DFT results

compound	system	method	mean bond length d_C–Ga from the defect C to its 4 nearest Ga atoms (64-atom host supercell, 1×1×1 k-mesh) [Å]	mean bond length d_S–Ga from the defect S to its 3 nearest Ga atoms (64-atom host supercell, 1×1×1 k-mesh) [Å]
ZB GaAs	C_As-S_As associate, Cs geometry, charge q = 0	RPBE at r2SCAN's lattice	2.048	2.463